{"formula": "Ti5In", "sg": "Amm2", "case": "(010) surface, 5.9 Å film", "xc": "HSE06", "remark": "doubtful: the cells may differ in a second way, such as a distortion that only some of them made, so their differences needn't come from the stated change", "DOS within ~0.2 eV of EF [states/eV per atom]": 0.868}